| compound | space group | system | method | remark | result |
|---|---|---|---|---|---|
| β-Ga$_2$O$_3$ | #12 | Fe$_{i}$ center, atoms exchanged with reservoirs of the pure elements | DFT-HSE06 | a lower state may be missing; a hybrid suits this metal reservoir poorly; not checked against measurements | formation energy with Fermi level in mid gap 0.58 eV; most stable charge with Fermi level in mid gap 2 e; formation energy with Fermi level at valence band top (charge +4) -5.75 eV; formation energy with Fermi level at valence band top (charge +3) -5.75 eV; formation energy with Fermi level at valence band top (charge +2) -3.64 eV; formation energy with Fermi level at valence band top (charge +1) -0.19 eV |
| zinc-blende BN | - | Sb$_{B}$ center, atoms exchanged with reservoirs of the pure elements | rev-vdW-DF2 with HSE06 band edges | not converged with the cell's size; an unsure finite-size correction; not checked against measurements | formation energy with Fermi level in mid gap 14.08 eV; most stable charge with Fermi level in mid gap 2 e |
| tetragonal ZrO$_2$ | - | Er$_{Zr}$ center, atoms exchanged with reservoirs of the pure elements | rev-vdW-DF2 with HSE06 band edges | the guest's 4f shell is frozen; not checked against measurements | formation energy with Fermi level in mid gap 0.61 eV; most stable charge with Fermi level in mid gap -1 e |
| rhombohedral MoS$_2$ | - | C$_{Mo}$ center, atoms exchanged with reservoirs of the pure elements | DFT-HSE06 | a hybrid suits this metal reservoir poorly; not checked against measurements | formation energy with Fermi level in mid gap 7.80 eV; most stable charge with Fermi level in mid gap -1 e; formation energy with Fermi level at valence band top (charge 0) 8.08 eV; formation energy with Fermi level at valence band top (charge -1) 8.47 eV; formation energy with Fermi level at valence band top (charge -2) 9.42 eV |
| normal spinel MgAl$_2$O$_4$ | - | As$_{O}$ center, atoms exchanged with reservoirs of the pure elements | r²SCAN with HSE06 band edges | not checked against measurements | formation energy with Fermi level in mid gap 10.30 eV; most stable charge with Fermi level in mid gap 1 e |
| 2H-MoTe$_2$ | - | F$_{i}$ center, atoms exchanged with reservoirs of the pure elements | DFT-HSE06 | a lower state may be missing; not checked against measurements | formation energy with Fermi level in mid gap -1.62 eV; most stable charge with Fermi level in mid gap -1 e; formation energy with Fermi level at valence band top (charge +1) -1.43 eV; formation energy with Fermi level at valence band top (charge -1) -1.01 eV |
| InSb-I | - | S$_{Sb}$ center, atoms exchanged with reservoirs of the pure elements | rev-vdW-DF2 with HSE06 band edges | an unsure finite-size correction; not checked against measurements | formation energy with Fermi level in mid gap -0.76 eV; most stable charge with Fermi level in mid gap 1 e |
| monoclinic HfO2 | P21/c | As on O's site, on the 4e site with 3 Hf + 1 O neighbours at a mean 2.19 Å, with the pure elements as reservoirs | rev-vdW-DF2 with HSE06 band edges | not checked against measurements | formation energy with Fermi level in mid gap 8.37 eV; most stable charge with Fermi level in mid gap 1 e |
| rutile MgF$_2$ | - | Al$_{Mg}$ center, atoms exchanged with reservoirs of the pure elements | DFT-HSE06 | a lower state may be missing; not checked against measurements | formation energy with Fermi level in mid gap -0.42 eV; most stable charge with Fermi level in mid gap 1 e; formation energy with Fermi level at valence band top (charge +1) -5.16 eV |
| 2H-WS$_2$ | - | O$_{i}$ center, atoms exchanged with reservoirs of the pure elements | DFT-HSE06 | a lower state may be missing; not checked against measurements | formation energy with Fermi level in mid gap 0.26 eV; most stable charge with Fermi level in mid gap 0.00 e; formation energy with Fermi level at valence band top (charge 0) 0.26 eV |
| 2H-WSe2 | P63/mmc | interstitial Ti, with the pure elements as reservoirs | DFT-HSE06 | a lower state may be missing; a hybrid suits this metal reservoir poorly; not checked against measurements | formation energy with Fermi level in mid gap 1.59 eV; most stable charge with Fermi level in mid gap 2 e; formation energy with Fermi level at valence band top (charge +2) 0.08 eV; formation energy with Fermi level at valence band top (charge +1) 1.16 eV; formation energy with Fermi level at valence band top (charge 0) 2.61 eV |
| Si$_2$ON$_2$ | #36 | Li$_{i}$ center, atoms exchanged with reservoirs of the pure elements | r²SCAN with HSE06 band edges | a lower state may be missing; not checked against measurements | formation energy with Fermi level in mid gap -0.76 eV; most stable charge with Fermi level in mid gap 1 e |